When triclinic Sn3GeO4 [P1] is calculated with SevenNet-0 (machine-learned potential) (remark: doubtful: it includes the strain energy of another functional's geometry), the GeO–SnO mixing energy (Pca21 endmembers as reference) is -7.919 meV per atom.
We ran r2SCAN on CaGaAl2 [Pnma] and found that its enthalpy of formation is -0.37 eV atom⁻¹.
When the (110) A15 W surface (slab thickness = 15.1 Å) is calculated with GAM, the DOS within ~0.2 eV of EF is 0.760 states/eV per atom.
When the (100) monoclinic Hf8C2N3 surface [C2/m] (slab thickness = 10.5 Å) is calculated with HSE06, the electron work function is 4.82 eV.